Calculated properties

* the reaction SiI2CH2CHCH2* → CH2CHCH2* + SiI2* on Si-terminated IrSi(011) (axes b < a < c): harmonic transition-state theory on rev-vdW-DF2 (remark: this method missed its lab check on barriers) log10 of the forward rate constant in s⁻¹ (200 °C) 0.6, log10 of the forward rate constant in s⁻¹ (300 °C) 2.9, log10 of the forward rate constant in s⁻¹ (400 °C) 4.6, log10 of the backward rate constant in s⁻¹ (300 °C, per site at unit coverages) -0.6
* amorphous indium gallium zinc oxide with an atomic ratio of In:Ga:Zn = 5:1:3, O atom (neighbours Zn at 1.92 Å (which has 4 O), Zn at 2.10 Å (4 O), In at 2.12 Å (5 O), In at 2.29 Å (4 O); 2.8 Å from the defect) at an O vacancy (charge +1; the missing O was bonded to 3 In and 1 Zn; nearest metals In at 1.9 Å, In at 2.1 Å, In at 2.7 Å, Zn at 2.7 Å and In at 3.6 Å): LAK on r2SCAN geometries (remark: a learned potential made the glass; it may ionize in a larger cell; this form is never the stable one in HSE06) net s spin on the atom (in its PAW sphere) 0.006 electrons, net p spin on the atom (in its PAW sphere) 0.050 electrons
* elementary step CH$_3$C(O)CHC(CH$_2$)O* + O* → CH$_2$C(O)CHC(CH$_2$)O* + OH* on Rh(211): RPBE//rev-vdW-DF2 (remark: the barrier may be too low, as DFT didn't follow the whole path) activation barrier from the separately adsorbed reactants 1.05 eV
* otherwise passivated Si(001)-(2×1):H surface, reaction Al(CH3)3(g) → Al(CH3)2* + CH3* (dissociative adsorption) at the two atoms of one dimer (bare Si and bare Si), slab area 2.36 nm² per cell: r2SCAN+rVV10 length of the new Al-Si bond in the product 2.45 Å, length of the new C-Si bond in the product 1.89 Å
* TMG on clean Ru(0001), coverage 0.99 per nm², reacted: split into GaCH3 (on Ru) and 2 × CH3 (on Ru), 2 Ga-C bonds opened: rev-vdW-DF2 (remark: the same calculation in r2SCAN+rVV10 missed its lab check; other products may be lower) reactive adsorption energy from the gas (negative if exothermic) -3.29 eV
* H$_3$PO$_4$-mediated aqueous-phase hydrolysis of the Si–N linkage in Si(OH)-NH at one vertex of a cage-like silicon nitride cluster, Si$_4$(NH)$_6$, carrying H at its other vertices, extra explicit waters: 3, etchant: 1 M, mechanism: associative: PBE0-D3(BJ)/SMD//B3LYP-D4 (remark: this method missed its lab check; the vibrations don't confirm a saddle) Gibbs energy of the fifth transition state relative to the separated reactants (Si-O breaks, 25 °C) -4.2 kJ/mol
* an isolated pair of neutral H and Ne atoms, lowest electronic state found, positive if the Ne end is positive: scalar-relativistic r2SCAN dipole moment (0.05 Å apart) 0.21 D, dipole moment (0.07 Å apart) 0.44 D, dipole moment (0.1 Å apart) 0.86 D, dipole moment (0.125 Å apart) 1.23 D, dipole moment (0.15 Å apart) 1.52 D, dipole moment (0.2 Å apart) 1.89 D
* hydroxylated α-cristobalite SiO$_2$(101) (single silanols, 4.9 OH/nm²), C atom (in C8H11O2Si; bonded to H and 2 C; one of 5 alike) of the adsorbed product of the step O-H* + SiPh(OMe)3 → O-SiPh(OMe)2* + MeOH, areal coverage of 0.61 per square nanometer: HSE06 ΔSCF on r2SCAN+rVV10 geometries (remark: its lab check passed, but had no case like this; the product may have lower forms) core-level C 1s binding energy (from the vacuum level of the adsorbate-free surface, calibrated to one measured line) 290.45 eV
* AlN(10$\bar{1}$0) with NH$_2$ and H coadsorbed one per site on all first-layer Al and N atoms respectively, band of the Al-N stretch of NH2 bonded to Al (mixed with the rock of NH2 bonded to Al; motion of the slab's own bonds; the higher in wavenumber of 2 such; one mode per cell) at the reacting site before the step N-H* + MoO2Cl2 → N-MoO2Cl* + HCl, supercell cross-section 0.9 nm²: DFT (PBEsol) (remark: not checked against measurements; rough, from few k-points) infrared intensity (per cell, summed over both in-plane directions) 2.8 km/mol
* monoclinic hafnium(IV) oxide, Si substituting for Hf, charge +1, spin 1/2, about C1 symmetry, nucleus: Hf with 7 O at 2.02 to 2.39 Å, 2.07 Å from the atom with the most spin: HSE06 hybrid DFT (remark: the isotropic part lacks core polarization) isotropic ¹⁷⁷Hf hyperfine coupling a -23.0 MHz, axial ¹⁷⁷Hf hyperfine coupling b (A∥ = a + 2b) -0.98 MHz
* gaseous Cu(acac)2⁺, triplet, cation of: bis(acetylacetonato)copper: ωB97X-D3(BJ) (remark: a ground state's spin is unsure) Hirshfeld charge on the Cu atom 0.68 e, least positive Hirshfeld charge on one acetylacetonato ligand -0.13 e, most positive Hirshfeld charge on one acetylacetonato ligand 0.45 e, Hirshfeld spin population on the Cu atom 0.68, lowest Hirshfeld spin population on one acetylacetonato ligand 0.27, highest Hirshfeld spin population on one acetylacetonato ligand 1.05
* [Ge(C$_6$H$_5$O$_7$)(OH)$_2$(H$_2$O)]− in water, octahedral, singlet, ligand bound by 1 alcohol O and 2 carboxyl O, protonated at carboxyl O; ligand, in any protonation state: citrate: ωB97M-V/SMD//B3LYP-D4 with 12 explicit outer waters total intrinsic atomic orbital charge on the outer waters -0.26 e
* clean (110) surface of tungsten, F atom (in F5Mo; bonded to Mo) of the adsorbed product of the step MoF6 → MoF5* + F*, areal coverage of 0.88 per square nanometer: r2SCAN ΔSCF on r2SCAN+rVV10 geometries (remark: its lab check passed, but had no case like this; the product may have lower forms) core-level F 1s binding energy (from the Fermi level, calibrated to one measured line) 682.58 eV
* loss of one H atom from adsorbed CCHC to the surface, forming CCC* and H*, on Al-terminated Al$_3$Ti(110): harmonic transition-state theory on RPBE//rev-vdW-DF2 log10 of the forward rate constant in s⁻¹ (200 °C) -1.4, log10 of the forward rate constant in s⁻¹ (300 °C) 1.2, log10 of the forward rate constant in s⁻¹ (400 °C) 3.0, log10 of the backward rate constant in s⁻¹ (300 °C, per site at unit coverages) 0.0
* pristine NiSi(010) in the Pnma setting with b as the smallest lattice parameter, surface Ni atom (bonded to 4 Si, and to O of the adsorbate; 0.1 Å above the adsorbate-free surface's top heavy atom) beside intact adsorbed CF3COOH, areal coverage of 0.89 per square nanometer: RPBE ΔSCF on r2SCAN+rVV10 geometries (remark: its lab check passed, but had no case like this; the thin slab distorts; the surface is metastable, as it has a lower form; at best metastable, as a reacted form is lower) core-level Ni 2p3/2 binding-energy shift (relative to the substrate's own line) -0.95 eV
* 4H-SiC (P63mc), interstitial C next to interstitial N, 4H polytype, charge -1, C1 symmetry, local vibrational mode: the 3rd highest of 7: r2SCAN meta-GGA harmonic wavenumber 1085 cm-1, harmonic wavenumber (¹⁵N in place of ¹⁴N at the defect's N) 1077 cm-1, harmonic wavenumber (¹³C in place of ¹²C at the defect's C) 1082 cm-1, harmonic wavenumber (¹³C in place of ¹²C at a C 1.45 Å from the defect's N) 1062 cm-1
* surface reaction SiCl$_3$CH$_2$CHCH$_2$* → SiCl$_2$CH$_2$CHCH$_2$* + Cl* on the Si-terminated PtSi(011) surface (axes b < a < c): r2SCAN+rVV10//rev-vdW-DF2 (remark: the same calculation in rev-vdW-DF2 missed its lab check) activation barrier from the adsorbed reactant 0.96 eV, energy of the transition state relative to the gas-phase reactant -1.16 eV
* gaseous As(NMe2), name: (dimethylamido)arsenic: ωB97M-V without VV10//ωB97X-D3(BJ) (remark: a ground state's spin is unsure) dipole moment 1.46 D
* beta-Ga$_2$O$_3$ (C2/m) containing 1.6×10²¹ yttrium atoms per cubic centimeter in place of 4.17% of its gallium atoms, charge-neutral periodic doping, site bonded to 6 oxygen atoms, cell fixed to the undoped r2SCAN lattice, dopant site symmetry m, no spin-orbit interaction: r2SCAN meta-GGA (remark: not checked against measurements) band velocity relative to the undoped band's (corrected for the array's band folding, conduction band, at the level that one electron per dopant would reach) 1, spectral weight kept by the unfolded band (conduction band, at the level that one electron per dopant would reach) 94 %, share of the band on Y (conduction band, at the level that one electron per dopant would reach) 0.8 %, share of the band on the replaced atom before doping (conduction band, at the level that one electron per dopant would reach) 2.0 %
* MoSi2 (I4/mmm), free-standing 1.81 nm thick (110) film, 8 atomic layers, with 5.6 O atoms/nm² adsorbed in an ordered layer on the top face: r2SCAN meta-GGA density of states at the Fermi level (per atom of the conductor) 0.228 states/(eV atom)
* Ni5Al3 (Cmmm), Ni vacancy, site of multiplicity 4 and symmetry 2mm, with the a axis shorter than b: r2SCAN meta-GGA relaxation volume (128-site supercell) -3.3 Å³
* gas-phase reaction Si(CH3)3(NHSi(CH3)3) + SiH3OH → Si(CH3)3(OSiH3) + Si(CH3)3(NH2), second reactant: a molecular model of a lone silanol, in its smallest model; surface modeled: silica: transition-state theory with Eckart tunneling on ωB97M-V//ωB97X-D3(BJ) (remark: not checked against measurements) log10 of the rate constant in cm³ molecule⁻¹ s⁻¹ (100 °C, high-pressure limit) -26.4, log10 of the rate constant in cm³ molecule⁻¹ s⁻¹ (200 °C, high-pressure limit) -24.2, log10 of the rate constant in cm³ molecule⁻¹ s⁻¹ (300 °C, high-pressure limit) -22.7, log10 of the rate constant in cm³ molecule⁻¹ s⁻¹ (400 °C, high-pressure limit) -21.6
* solid Zr(C9H18N2O)2 (C9H18N2O has SMILES CC1(C)C[N-]CCOCC[N-]C1), molecular crystal, space group P21/c, Z = 4 in the primitive cell: PBE0-D4//rev-vdW-DF2 (remark: the same calculation in rev-vdW-DF2 missed its lab check on differences between like compounds) static sublimation energy (no vibrations) 116.3 kJ/mol, sublimation enthalpy at 298 K (estimated as the static energy minus 2RT) 111.4 kJ/mol, D4 dispersion part of the static sublimation energy 132.9 kJ/mol
* amorphous Si$_3$N$_4$ functionalized with NH$_2$ (4.3/nm²) and NH (4.3/nm²), etch step (*N)2SiF2 + HF(g) + H2O(g) → (*N)SiF3 + *NH + H2O(g) (HF breaking the Si-N back bond, with H2O as the proton's relay; once the site has reacted with 1 HF), 1.16 nm² slab cell, reaction at the Si with starting bonds of 1.59 and 1.61 Å to F and 1.73 and 1.75 Å to N, of which the 1.73 Å one is cleaved: HSE06-D3(BJ)//r2SCAN+rVV10 (remark: not checked against measurements; one patch of a glass that a learned potential made; one site of one small amorphous model; the surface is metastable, as it has a lower form) co-adsorption energy of both molecules before reaction (negative if bound) -1.06 eV, reaction energy (from the separated reactants to the separated products, at the best site found) -1.26 eV